{"compound": "hydroxylated monoclinic HfO2(-111), with 2.3 terminal OH and 2.3 bridging OH per nm², then modified (OH replaced by Br: 3.1 per nm²)", "system": "recoil ejection of Br from the surface, kick along the outward normal to the Br atom, which has 2 Br-Hf bonds to the surface and lies 0.29 Å below the highest atom, 1.31 nm² cell at 0 K, one trajectory after a recoil of 6.028 eV", "method": "r2SCAN molecular dynamics", "surface-normal KE of Br (t = 131.8 fs) [eV]": 1.49}